Task: estimate the r2SCAN+U result for CaMn2(P2O7)2 (P1).
Answer: electron band mass 5.50 mₑ

Q: What does r2SCAN+rVV10 give for Ba₇Pt₃Sr (Cm)?
A: The density of electronic states at εF is 0.57 per eV per atom.

Task: estimate the r²SCAN result for Co₂IrZr₃ (Cmmm).
Answer: Co-site Vzz -0.75 ×10²¹ V/m², Co-site field-gradient asymmetry parameter 0.14, absolute value of the nuclear quadrupole coupling constant of cobalt 7.57 MHz and maximum cobalt nuclear quadrupole resonance (NQR) frequency 1.62 MHz

Task: estimate the r2SCAN shifted to the HSE06 gap result for AuRhS₂ (R3̄m).
Answer: n⊥c (λ = 589 nm) 3.64 and refractive index along the c axis at 589 nm 4.12